First-principles data

| Crystal | Symmetry | Functional | Magnetic moment [μB/atom] |
|---|---|---|---|
| MnSiO₄ | I4₁md | r2SCAN meta-GGA | 0.00 |